Within hybrid DFT (HSE06), a two-dimensional crystal of GeTe is found to have a calculated VBM–CBM gap of 1.16 eV. Within optB88-vdW, hexagonal CoTi in P-6m2 is found to have a calculated VBM–CBM gap of 0.00 eV. As measured, CoTi (Pm-3m) has a band gap of 0 eV (a metal, no gap). Tl4Ga4S3Se5 in P3m1 (-2% biaxial strain in the (0001) plane) was studied in PBE0, where its calculated VBM–CBM gap equals 1.64 eV. rhombohedral AlO3Y in R-3c (uniaxial strain ∥ [0001]: -3.6%) was studied in MS2, where its calculated VBM–CBM gap equals 5.29 eV. Within LDA+SOC, trigonal HfTe2 in P-3m1 (uniaxial strain ∥ [1-100]: -3%) is found to have a calculated VBM–CBM gap of 0.00 eV. Within WC, monoclinic FeGe2Pt in P21 (biaxially strained by -1.2% in the (001) plane) is found to have a calculated VBM–CBM gap of 0.00 eV. Within DFT (r2SCAN), orthorhombic ordered Na0.5Li0.5TaO3 in Cmmm is found to have a calculated VBM–CBM gap of 2.76 eV. orthorhombic ordered Mo0.75W0.25Te2 in Imm2 was studied in DFT-PBE, where its calculated VBM–CBM gap equals 0.88 eV. monoclinic AlBN2 in Cm was studied in hybrid DFT (HSE06), where its calculated VBM–CBM gap equals 3.68 eV. GeSi2C2Sn in P3m1 (-0.8% uniaxial strain along [11-20]) was studied in DFT (r2SCAN), where its calculated VBM–CBM gap equals 0.00 eV. Within revPBE, monoclinic Se4SnTa in P2/m is found to have a calculated VBM–CBM gap of 0.00 eV. hexagonal ordered Ge0.75Si0.25 in P63mc (sheared by +3% between the [0001] and [1-100] axes) was studied in PBE0, where its calculated VBM–CBM gap equals 1.38 eV. Within DFT-PBEsol, tetragonal AlO4Ta in P-4m2 (at p = 2.5 GPa) is found to have a calculated VBM–CBM gap of 3.03 eV. InGaAlN3 in Cm was studied in PBE0@PBE, where its calculated VBM–CBM gap equals 3.11 eV. A two-dimensional crystal of ordered Sc2Se1.5Te1.5 was studied in DFT-PBE, where its calculated VBM–CBM gap equals 0.45 eV. hexagonal CuO3Zn2 in P63mc was studied in DFT-PBE, where its calculated VBM–CBM gap equals 0.00 eV.